{"formula": "Zr2FeNi3", "sg": "R-3m, #166", "xc": "r2SCAN", "zirconium site moment [Bohr magnetons]": -0.35, "iron site moment [Bohr magnetons]": 2.76, "nickel site moment [Bohr magnetons]": 0.37}
{"formula": "NpBrCl2", "sg": "Cc", "xc": "r2SCAN+rVV10", "neptunium site moment [Bohr magnetons]": 3.68}
{"formula": "CuMnRhSe4", "sg": "Imma, #74", "xc": "r2SCAN", "copper site moment [Bohr magnetons]": -0.12, "manganese site moment [Bohr magnetons]": 3.49, "rhodium site moment [Bohr magnetons]": -0.04}
{"formula": "RuBe2", "sg": "P6_3/mmc, #194", "xc": "r2SCAN", "ruthenium site moment [Bohr magnetons]": 0.32}